| compound | system | method | remark | result |
|---|---|---|---|---|
| Ga<sub>2</sub>O<sub>3</sub> in the amorphous state | Ga atom (bonded to 4 O; 3.79 Å from the defect) at interstitial H (charge +1; as a hydroxyl; nearest metals Ga at 2.5 Å, Ga at 2.6 Å, Ga at 2.6 Å, Ga at 3.2 Å and Ga at 3.3 Å) | LAK on r²SCAN geometries | such values missed their lab check; a learned potential made the glass | ⁷¹Ga NMR quadrupolar coupling parameter C_Q 14.2 MHz |
| low-density amorphous InGaZnO<sub>4</sub> (5.24 g/cm³) | Ga atom (bonded to 5 O; 3.79 Å from the defect) at an O vacancy (charge +2; the missing O was bonded to 2 In and 2 Zn; nearest metals In at 2.0 Å, Zn at 2.2 Å, Zn at 2.3 Å, Ga at 3.4 Å and Ga at 3.8 Å) | LAK on r²SCAN geometries | such values missed their lab check; a learned potential made the glass; includes a lasting rearrangement of the glass | ⁷¹Ga NMR quadrupolar coupling parameter C_Q -15.3 MHz |
| amorphous oxide with a metal composition of In:Ga:Zn = 1:1:2 | Ga atom (bonded to 4 O at 1.82 to 1.88 Å), defect-free, quenched sample 2 | r²SCAN with semicore states | such values missed their lab check; a learned potential made the glass | ⁷¹Ga NMR quadrupolar coupling parameter C_Q 17.5 MHz |
| amorphous oxide with a metal composition of In:Ga:Zn = 3:2:1 | Ga atom (bonded to 5 O; 3.49 Å from the defect) at an O vacancy (charge +2; the missing O was bonded to 2 In and 2 Ga; nearest metals In at 2.2 Å, Ga at 2.2 Å, Ga at 2.3 Å, In at 2.4 Å and In at 3.0 Å) | r2SCAN | such values missed their lab check; a learned potential made the glass; includes a lasting rearrangement of the glass | ⁷¹Ga NMR quadrupolar coupling parameter C_Q 31.8 MHz; η (EFG) 0.34 |
| amorphous oxide of In and Ga in the atomic ratio 1:2 | Ga atom (bonded to 4 O; 3.28 Å from the defect) at an O vacancy holding one H (charge +1; as H on metal; the missing O was bonded to 4 In; nearest metals In at 2.1 Å, In at 2.2 Å, In at 2.3 Å, Ga at 3.3 Å and In at 3.6 Å) | LAK on r²SCAN geometries | such values missed their lab check; a learned potential made the glass | ⁷¹Ga NMR quadrupolar coupling parameter C_Q 4.4 MHz |
| amorphous In-Ga-Zn oxide (In:Ga:Zn = 1:3:2) | Ga atom (bonded to 4 O and 1 H; to 4 O without the defect; 1.83 Å from the defect) at an O vacancy holding one H (charge +1; as H on metal; the missing O was bonded to 1 In, 1 Ga and 2 Zn; nearest metals Ga at 1.8 Å, Zn at 1.9 Å, In at 2.4 Å, Zn at 2.6 Å and Ga at 3.6 Å) | HSE06 on r²SCAN geometries | such values missed their lab check; a learned potential made the glass | ⁷¹Ga NMR quadrupolar coupling parameter C_Q 15.3 MHz |
| amorphous oxide with a metal composition of In:Ga:Zn = 2:1:1 | Ga atom (bonded to 4 O; 3.26 Å from the defect) at an O vacancy holding two H (charge +2; as one H on metal and a hydroxyl; the missing O was bonded to 1 In, 1 Ga and 2 Zn; nearest metals In at 1.8 Å, Zn at 2.0 Å, Zn at 2.2 Å, Ga at 2.4 Å and Zn at 3.6 Å) | HSE06 on r²SCAN geometries | such values missed their lab check; a learned potential made the glass; the sign means little, as η is near 1 | ⁷¹Ga NMR quadrupolar coupling parameter C_Q -17.5 MHz |
| amorphous In-Ga-Zn oxide (In:Ga:Zn = 2:1:3) | Ga atom (bonded to 5 O; 3.79 Å from the defect) at an O vacancy holding two H (charge 0; as two H on metals; the missing O was bonded to 1 In, 1 Ga and 2 Zn; nearest metals Ga at 1.9 Å, Zn at 2.1 Å, Zn at 2.1 Å, In at 2.4 Å and Zn at 3.3 Å) | LAK on r²SCAN geometries | such values missed their lab check; a learned potential made the glass | ⁷¹Ga NMR quadrupolar coupling parameter C_Q 5.6 MHz |
| amorphous oxide with a metal composition of In:Ga:Zn = 2:2:1 | Ga atom (bonded to 4 O; 2.68 Å from the defect) at interstitial H (charge -1; as a hydroxyl; nearest metals Ga at 2.7 Å, In at 2.7 Å, In at 2.8 Å, In at 2.9 Å and In at 3.1 Å) | r2SCAN | such values missed their lab check; a learned potential made the glass; metals trap two of the electrons, and in HSE06 such forms are almost never as stable as charge +1 | ⁷¹Ga NMR quadrupolar coupling parameter C_Q -14.4 MHz; η (EFG) 0.85 |
| amorphous oxide of In and Ga in the atomic ratio 1:5 | Ga atom (bonded to 6 O at 1.91 to 2.24 Å), defect-free, quenched sample 2 | LAK on r²SCAN geometries | such values missed their lab check; a learned potential made the glass | ⁷¹Ga NMR quadrupolar coupling parameter C_Q -11.7 MHz |
| amorphous oxide with a metal composition of In:Ga:Zn = 5:1:3 | Ga atom (bonded to 4 O; 2.84 Å from the defect) at interstitial H (charge +1; as a hydroxyl; nearest metals Zn at 2.3 Å, Zn at 2.6 Å, In at 2.6 Å, In at 2.6 Å and Ga at 2.8 Å) | LAK on r²SCAN geometries | such values missed their lab check; a learned potential made the glass; the sign means little, as η is near 1 | ⁷¹Ga NMR quadrupolar coupling parameter C_Q 19.5 MHz |
| amorphous oxide with a metal composition of In:Ga:Zn = 1:1:4 | Ga atom (bonded to 4 O; 3.29 Å from the defect) at an O vacancy holding one H (charge +1; as H on metal; the missing O was bonded to 1 Ga and 2 Zn; nearest metals Ga at 1.7 Å, Zn at 1.9 Å, Zn at 2.9 Å, Ga at 3.4 Å and Zn at 3.4 Å) | r2SCAN | such values missed their lab check; a learned potential made the glass | ⁷¹Ga NMR quadrupolar coupling parameter C_Q -9.1 MHz; η (EFG) 0.84 |